Calculated properties

When an O atom (bonded to 2 Ga and 1 Zn; 2.62 Å from the defect) at an O vacancy holding one H (charge -1; as H on metal; the missing O was bonded to 1 Ga and 2 Zn; nearest metals Zn at 1.6 Å, Ga at 1.7 Å, Zn at 2.1 Å, Zn at 2.8 Å and Zn at 3.7 Å) in low-density a-InGaZnO4 model with ρ = 5.24 g·cm⁻³ is calculated with r2SCAN (remark: such values missed their lab check; a learned potential made the glass; it may ionize in a larger cell; metals trap two of the electrons, and in HSE06 such forms are almost never as stable as charge +1; the sign means little, as η is near 1), the C_Q (e²qQ/h) of ¹⁷O is -5.26 MHz and the quadrupolar asymmetry parameter η_Q is 1. When an O atom (bonded to 2 Ga and 2 Zn; 3.23 Å from the defect) at an O vacancy holding one H (charge -1; as H on metal; the missing O was bonded to 4 Zn; nearest metals Zn at 1.4 Å, Zn at 1.6 Å, Zn at 1.8 Å, Zn at 2.2 Å and Zn at 3.6 Å) in a-GaZnO (Ga:Zn = 1:5) is calculated with HSE06 on r²SCAN geometries (remark: such values missed their lab check; a learned potential made the glass; metals trap two of the electrons, and in HSE06 such forms are almost never as stable as charge +1), the C_Q (e²qQ/h) of ¹⁷O is 2.39 MHz. We ran r2SCAN on an O atom (bonded to 2 In and 2 Ga at 1.90 to 2.15 Å) in a-InGaO (In:Ga = 1:1) (defect-free, quenched sample 2) (remark: such values missed their lab check; a learned potential made the glass) and found that its C_Q (e²qQ/h) of ¹⁷O is 1.70 MHz and its quadrupolar asymmetry parameter η_Q is 0.71. We ran r2SCAN on an O atom (bonded to 2 In and 1 Zn at 1.99 to 2.07 Å) in non-crystalline In–Ga–Zn oxide with [In]:[Ga]:[Zn] = 3:1:2 (defect-free, quenched sample 6) (remark: such values missed their lab check; a learned potential made the glass) and found that its C_Q (e²qQ/h) of ¹⁷O is -4.46 MHz and its quadrupolar asymmetry parameter η_Q is 0.82. We ran LAK on r²SCAN geometries on an O atom (bonded to 2 In and 1 Ga at 1.84 to 2.22 Å) in non-crystalline In–Ga–Zn oxide with [In]:[Ga]:[Zn] = 2:2:1 (defect-free, quenched sample 3) (remark: such values missed their lab check; a learned potential made the glass) and found that its C_Q (e²qQ/h) of ¹⁷O is 5.13 MHz. We ran r2SCAN on an O atom (bonded to 2 In and 1 Zn at 1.95 to 2.06 Å) in non-crystalline In–Ga–Zn oxide with [In]:[Ga]:[Zn] = 4:2:3 (defect-free, quenched sample 3) (remark: such values missed their lab check; a learned potential made the glass) and found that its C_Q (e²qQ/h) of ¹⁷O is 5.25 MHz and its quadrupolar asymmetry parameter η_Q is 0.58. When an O atom (bonded to 3 In and 1 Ga at 1.88 to 2.65 Å) in amorphous In-Ga-Zn oxide (In:Ga:Zn = 2:1:1) (defect-free, quenched sample 6) is calculated with LAK on r²SCAN geometries (remark: such values missed their lab check; a learned potential made the glass), the C_Q (e²qQ/h) of ¹⁷O is 2.57 MHz. When an O atom (bonded to 2 Ga and 2 Zn; 2.88 Å from the defect) at an O vacancy holding one H (charge +1; as H on metal; the missing O was bonded to 2 Ga and 1 Zn; nearest metals Ga at 1.8 Å, Zn at 2.0 Å, Ga at 2.5 Å, Zn at 3.1 Å and Ga at 3.3 Å) in a-GaZnO (Ga:Zn = 2:1) is calculated with r2SCAN (remark: such values missed their lab check; a learned potential made the glass), the C_Q (e²qQ/h) of ¹⁷O is 4.34 MHz and the quadrupolar asymmetry parameter η_Q is 0.13. We ran LAK on r²SCAN geometries on an O atom (bonded to 1 In, 1 Ga and 2 Zn; 3.91 Å from the defect) at interstitial H (charge +1; as a hydroxyl; nearest metals Zn at 2.2 Å, Ga at 2.4 Å, In at 2.5 Å, In at 2.8 Å and In at 2.9 Å) in non-crystalline In–Ga–Zn oxide with [In]:[Ga]:[Zn] = 5:1:3 (remark: such values missed their lab check; a learned potential made the glass) and found that its C_Q (e²qQ/h) of ¹⁷O is 4.21 MHz. When an O atom (neighbours In at 2.08 Å (which has 5 O), In at 2.14 Å (5 O), In at 2.20 Å (6 O); 2.54 Å from the defect) at interstitial H (charge -1; as H on metal; nearest metals In at 1.9 Å, In at 1.9 Å, In at 2.4 Å, Zn at 2.7 Å and In at 3.0 Å) in amorphous In-Ga-Zn oxide (In:Ga:Zn = 10:1:1) is calculated with LAK on r²SCAN geometries (remark: such values missed their lab check; a learned potential made the glass; usually not the lowest form at this charge), the C_Q (e²qQ/h) of ¹⁷O is 4.67 MHz and the quadrupolar asymmetry parameter η_Q is 0.07. When an O atom (bonded to 2 In, 1 Ga and 1 Zn; 3.85 Å from the defect) at interstitial H (charge +1; as a hydroxyl; nearest metals Zn at 2.5 Å, Zn at 2.5 Å, Zn at 2.5 Å, Ga at 3.2 Å and Ga at 3.2 Å) in amorphous In-Ga-Zn oxide (In:Ga:Zn = 1:2:1) is calculated with LAK on r²SCAN geometries (remark: such values missed their lab check; a learned potential made the glass; the sign means little, as η is near 1), the C_Q (e²qQ/h) of ¹⁷O is 1.60 MHz. We ran LAK on r²SCAN geometries on an O atom (bonded to 2 In and 1 Zn; to 1 In and 2 Zn without the defect; 1.62 Å from the defect) at interstitial H (charge -1; as a hydroxyl; nearest metals Zn at 2.4 Å, Zn at 2.7 Å, In at 2.7 Å, In at 2.7 Å and In at 2.8 Å) in non-crystalline In–Ga–Zn oxide with [In]:[Ga]:[Zn] = 1:3:6 (remark: such values missed their lab check; a learned potential made the glass; metals trap two of the electrons, and in HSE06 such forms are almost never as stable as charge +1; includes a lasting rearrangement of the glass; the sign means little, as η is near 1) and found that its C_Q (e²qQ/h) of ¹⁷O is -3.60 MHz.